Computed values

According to HSE, Nb<sub>2</sub>Ru<sub>3</sub>Al [P4/mmm] has a calculated band gap E<sub>g</sub> of 0.00 eV.
At the OFR2 level, LaRhSn<sub>2</sub> [Cmcm] shows a calculated band gap E<sub>g</sub> of 0.00 eV.
At the r²SCAN level, Sc<sub>2</sub>GeSe(10-10) [R-3m] (4.4 Å thick) shows a calculated band gap E<sub>g</sub> of 0.00 eV.
At the r²SCAN level, a film, in (100) orientation, of MnCoSn<sub>4</sub> (ca. 10 Å thick, outermost tin exchanged for indium) shows a calculated band gap E<sub>g</sub> of 0.00 eV.